Task: estimate the r²SCAN result for AsMg$_2$Pd$_9$ (P4/mmm).
Answer: ρ × λ (worst axis) 13.1 ×10⁻¹⁶ Ω m²

Q: What does r²SCAN give for Ga$_3$GeLa (Cmcm)?
A: The ρ × λ (worst axis) is 32.3 ×10⁻¹⁶ Ω m².